First-principles data

DFT (r2SCAN) predicts that tungsten carbide (P-6m2) (WC prototype, tensile loading in the [0001] direction at fixed hydrostatic pressure P = 4 GPa, other stresses relaxed, stress and strain referenced to equilibrium at P) (remark: past the first instability in r2SCAN) has a transverse strain (perpendicular to the load and to [2-1-10], at 30% tensile strain) of -4.5 %, a transverse strain (perpendicular to the load and to [2-1-10], at 32.5% tensile strain) of -4.9 % and a transverse strain (perpendicular to the load and to [2-1-10], at 35% tensile strain) of -5.4 %.
optB88-vdW//rev-vdW-DF2 gives CH3NC(CH3)NCH2 adsorbed on B-precovered Ru(10-15) with 23.6 B atoms per nm² (simulation cell of 1.35 nm² in the surface plane) (remark: the same calculation in rev-vdW-DF2 missed its lab check on clean surfaces; the surface itself rearranges; the search may have missed a lower arrangement of the layer) an adsorption energy (negative if bound) of -5.15 eV and a change in adsorption energy from the clean surface (positive if weaker) of -1.45 eV.